r²SCANh gives Na3As in Fm-3m a heat of formation of -0.5 eV/atom. Experimentally, Na3As (P63/mmc) has a formation enthalpy of -205.02 kJ/mol (single crystal, 298.15 K).
r²SCAN gives ordered Mg0.5Zn2.5Be2S5 in Cm an elastic shear modulus of 43 GPa and an elastic modulus of 109 GPa.
r²SCAN gives cubic SrTaO3 a heat of formation of -3.1 eV/atom.
HSE gives NiPtO3 in P21/c a calculated lowest direct bandgap of 3.17 eV.
r²SCAN+U gives Sr7Mn4O15 in P21/c (temperature: 600) a Γ_4ph/Γ_total of heat-carrying phonons at 600 K (r2SCAN+U, BTE) of 19.5 % and a thermal-conductivity-weighted median phonon mean free path Λ50 at 600 K (Boltzmann transport, r2SCAN with Hubbard U) of 6.3 nm.
HSE gives Mg6MnS8 in Fm-3m a calculated lowest direct bandgap of 1.65 eV.
r²SCAN predicts that SiC in P-3m1 has an elastic shear modulus of 192 GPa and an elastic modulus of 448 GPa. Measurements on SiC (alpha, P63mc) find a Young's modulus of 483 GPa (single crystal, whisker, along its axis). Measurements on SiC (α, P63mc) find a shear modulus of 197 GPa.
HSE gives o-P2O5 a calculated VBM–CBM gap of 7.7 eV. When P2O5 (amorphous) is measured, the optical gap is 8.6 eV (UV absorption edge).
rev-vdW-DF2 predicts that LiGe in Cmcm has a heat of formation of -0.3 eV/atom.
r²SCAN gives CsRb5BaSi8O20 in Pc a magnetization M of 0.0 μ_B/atom.
r²SCAN with the gap of HSE06, with independent particles gives Fe2CoAs2P4 in P-1 (gap: HSE06) a thickness for OD 3 at 193 nm of 32 nm, a thin-film refractive index (n) at λ = 193 nm of 2.31 and an optical constant k of the film at 193 nm of 3.15.
r²SCAN+rVV10 predicts that Li5MgPd3GeSb2 in Imm2 has an elastic shear modulus of 36 GPa and an elastic modulus of 94 GPa.
r²SCAN gives the (130) face of YbW4C4 in I4/m a surface energy per unit area of 2.2 J/m².
HSE predicts that SnB2O5 in P21/c has a heat of formation of -2.1 eV/atom.
r²SCAN+rVV10 gives TlSb2I3 in C2/m a density ρ of 5.90 g/cc, an E_hull (compound itself excluded from the hull) of 63 meV per atom and a crystal binding energy relative to isolated atoms of 2.38 eV/atom.
phonons at Γ and the response to a field (r²SCAN+rVV10) gives AuSbTe in P212121 an AMSET input static dielectric constant ε0 of 25.5 and an effective POP energy of 13 meV.